Calculated properties

* amorphous In₂O₃, O atom (neighbours In at 2.07 Å (which has 4 O), In at 2.11 Å (5 O), In at 2.16 Å (6 O); 2.58 Å from the defect) at an O vacancy (charge 0; the missing O was bonded to 3 In; nearest metals In at 1.7 Å, In at 2.1 Å, In at 2.3 Å, In at 3.3 Å and In at 4.0 Å), 1 eV broadening, energies calibrated against the measured ZnO peak: r2SCAN with a full core hole (remark: not checked against measurements; a learned potential made the glass; the structure isn't a minimum in HSE06; it may ionize in a larger cell) O K-edge absorption cross section at the 1st of 2 peaks 0.90 Mb, O K-edge absorption cross section at the 2nd of 2 peaks 0.84 Mb
* a-InGaZnO₄ (cooling rate 3 K/ps), O atom (neighbours Ga at 1.81 Å (which has 4 O), Ga at 1.84 Å (4 O), Zn at 1.92 Å (4 O)), sample 4, generated by quenching, no defect introduced, smeared by 1 eV, energy axis anchored to the peak position measured for ZnO: r2SCAN with a full core hole (remark: not checked against measurements; a learned potential made the glass) O K-edge absorption cross section at the 1st of 3 peaks 1.13 Mb, O K-edge absorption cross section at the 2nd of 3 peaks 0.82 Mb, O K-edge NEXAFS cross section at the 3rd of 3 maxima 0.43 Mb
* a-In–Ga–Zn–O with cation ratio In:Ga:Zn = 1:1:2, O atom (neighbours Ga at 1.84 Å (which has 5 O), Zn at 1.98 Å (4 O), In at 2.11 Å (5 O), In at 2.35 Å (6 O)), sample 3, generated by quenching, no defect introduced, smeared by 1 eV, energy axis anchored to the peak position measured for ZnO: r2SCAN with a full core hole (remark: not checked against measurements; a learned potential made the glass) O K-edge absorption cross section at the 1st of 2 peaks 1.07 Mb, O K-edge absorption cross section at the 2nd of 2 peaks 0.61 Mb
* a-In–Ga–Zn–O with cation ratio In:Ga:Zn = 1:3:6, O atom (neighbours Zn at 1.93 Å (which has 4 O), Zn at 1.99 Å (4 O), Ga at 2.06 Å (5 O), In at 2.12 Å (6 O)), sample 4, generated by quenching, no defect introduced, smeared by 1 eV, energy axis anchored to the peak position measured for ZnO: r2SCAN with half a core hole (remark: not checked against measurements; a learned potential made the glass) O K-edge absorption cross section at the 1st of 3 peaks 0.99 Mb, O K-edge absorption cross section at the 2nd of 3 peaks 1.04 Mb, O K-edge NEXAFS cross section at the 3rd of 3 maxima 1.08 Mb
* a-In–Ga–Zn–O with cation ratio In:Ga:Zn = 4:1:1, O atom (neighbours Ga at 1.81 Å (which has 4 O), In at 2.18 Å (6 O), In at 2.20 Å (5 O); 2.52 Å from the defect) at an O vacancy (charge +2; the missing O was bonded to 3 In and 1 Ga; nearest metals In at 2.2 Å, Ga at 2.2 Å, In at 2.4 Å, In at 2.7 Å and Zn at 3.0 Å), 1 eV broadening, energies calibrated against the measured ZnO peak: r2SCAN with half a core hole (remark: not checked against measurements; a learned potential made the glass; includes a lasting rearrangement of the glass) O K-edge absorption cross section at the 1st of 3 peaks 0.95 Mb, O K-edge absorption cross section at the 2nd of 3 peaks 1.11 Mb, O K-edge NEXAFS cross section at the 3rd of 3 maxima 0.40 Mb
* a-In–Ga–Zn–O with cation ratio In:Ga:Zn = 3:1:2, O atom (neighbours Ga at 1.85 Å (which has 4 O), In at 2.19 Å (6 O), In at 2.28 Å (6 O), In at 2.36 Å (6 O)), sample 3, generated by quenching, no defect introduced, smeared by 1 eV, energy axis anchored to the peak position measured for ZnO: LAK with a full core hole on r2SCAN geometries (remark: not checked against measurements; a learned potential made the glass) O K-edge absorption cross section at the 1st of 3 peaks 1.19 Mb, O K-edge absorption cross section at the 2nd of 3 peaks 0.66 Mb, O K-edge NEXAFS cross section at the 3rd of 3 maxima 0.74 Mb
* amorphous indium-gallium oxide (1:1 In:Ga), O atom (neighbours Ga at 1.88 Å (which has 5 O), In at 2.14 Å (6 O), In at 2.35 Å (6 O), In at 2.50 Å (6 O)), defect-free, quenched sample 2, rearranged to a lower-energy structure, broadened by 1 eV, energy axis aligned to the experimental ZnO peak: r2SCAN with a full core hole (remark: not checked against measurements; a learned potential made the glass) O K-edge absorption cross section at the 1st of 2 peaks 1.32 Mb, O K-edge absorption cross section at the 2nd of 2 peaks 0.88 Mb
* amorphous indium-zinc oxide (1:3 In:Zn), mean spectrum of 8 random O atoms, sample 4, generated by quenching, no defect introduced, smeared by 1 eV, energy axis anchored to the peak position measured for ZnO: r2SCAN with a full core hole (remark: not checked against measurements; a learned potential made the glass) σ_peak of the O K-edge absorption (single peak) 1.05 Mb